Calculated properties

BaAlGaO3Br2 (P-62c, no. 190) was studied in SevenNet-0 (machine-learned potential), where its energy of formation equals -2.12 eV/atom.